Calculated properties

compound, symmetry, functional, density [g/cm³], mean distance to the nearest neighbour [Å], lattice constant a [Å], lattice constant b [Å], lattice constant c [Å], mean distance from the Mg site to its 4 nearest neighbours [Å]
MgZn2Te3, Imm2, HSE06, 4.871, 2.682, 4.408, 13.27, 6.271, 2.786